DFT results

With r²SCAN, we obtain for Ba2FeN2 in I4/mmm an energy of formation of -0.52 eV/atom.
When LaAlO3 (perovskite, R-3c) is measured, the formation enthalpy is -1801.6 kJ/mol, or -3.7345 eV/atom (298 K). With r²SCAN, we obtain for LaAlO3 in C2/m an energy of formation of -3.38 eV/atom.
Calculations on MgFeAg2 in Pmma with r²SCAN yield an energy of formation of -0.09 eV/atom.
With r²SCAN, we obtain for the zinc titanium oxide Zn2Ti3O8 in P21 an energy of formation of -2.66 eV/atom.
With r²SCAN+U, we obtain for the lithium iron oxide LiFe2O3 in Pnna an energy of formation of -1.74 eV/atom.
Calculations on the barium cobalt iron nitride Ba4CoFeN4 in Cm with r²SCAN yield an energy of formation of -0.61 eV/atom.
Calculations on the sodium calcium manganese telluride NaCa6Mn7Te14 in R-3 with r²SCAN yield an energy of formation of -1.11 eV/atom.
Calculations on ZrTaC2 in P4/mmm (no spin) with r²SCAN yield an energy of formation of -0.85 eV/atom.
Calculations on Ti3Nb2Fe3Ru2Sb5 in Imm2 with GGA-PBEsol yield an energy of formation of -0.40 eV/atom.
Calculations on the barium nickel arsenide Ba3Ni3As4 in C2/m with r²SCAN yield an energy of formation of -0.87 eV/atom.
With r²SCAN+rVV10, we obtain for WSi2O7 in P4bm an energy of formation of -2.71 eV/atom.
Calculations on the iridium palladium germanide Ir2PdGe in P21/m with r²SCAN yield an energy of formation of -0.20 eV/atom.
Calculations on VCaSiO5 in P21/c with r²SCAN yield an energy of formation of -3.06 eV/atom.
With r²SCAN, we obtain for the platinum germanide Pt4Ge in P4/mmm an energy of formation of -0.19 eV/atom.
With r²SCANh, we obtain for the barium magnesium sulfide BaMgS2 in Fdd2 an energy of formation of -1.99 eV/atom.
With HSE, we obtain for the cobalt platinum gallium oxide CoPtGa2O6 in Ibca an energy of formation of -1.43 eV/atom.
Calculations on the cerium manganese chloride CeMnCl6 in P2/c with r²SCAN+U yield an energy of formation of -1.92 eV/atom.
Calculations on Lu2Co15Ru2 intermetallic in R-3m with GGA-PBEsol yield an energy of formation of -0.06 eV/atom.
With r²SCAN, we obtain for VWNi2 intermetallic in I-4m2 an energy of formation of 0.05 eV/atom.
With r²SCAN+rVV10, we obtain for NiSe4 in P1 an energy of formation of -0.18 eV/atom.
With r²SCAN, we obtain for the niobium boride Nb7B2 in Pmc21 an energy of formation of -0.37 eV/atom.
With r²SCAN+rVV10, we obtain for Mg4BAsSe4 in P63mc an energy of formation of -1.00 eV/atom.
With r²SCAN+rVV10, we obtain for ZnCdGe2As4 in I-42m an energy of formation of -0.12 eV/atom.
With r²SCAN, we obtain for Ni2NbSn intermetallic in Cmcm (no spin) an energy of formation of -0.17 eV/atom.
With r²SCAN, we obtain for the iron gallium germanide FeGaGe2 in P4/nmm an energy of formation of 0.13 eV/atom.
With r²SCAN, we obtain for Ti6Ni5Ga intermetallic in P-1 an energy of formation of -0.39 eV/atom.
Calculations on LiCo2Al intermetallic in I4/mmm with r²SCAN yield an energy of formation of -0.07 eV/atom.
Calculations on C13Sb2H2Br6 in P-1 with r²SCAN+rVV10 yield an energy of formation of -0.22 eV/atom.
With r²SCAN+rVV10, we obtain for BiSi2O4 in C2 an energy of formation of -2.55 eV/atom.
Calculations on the aluminum titanium tantalum oxide AlTiTaO6 in P321 with HSE yield an energy of formation of -3.09 eV/atom.
Calculations on the copper hafnium oxide Cu2HfO5 in P21/m with r²SCAN yield an energy of formation of -1.75 eV/atom.
Calculations on the calcium lanthanum gallium antimonide Ca3LaGaSb4 in Pmmm with r²SCAN yield an energy of formation of -0.84 eV/atom.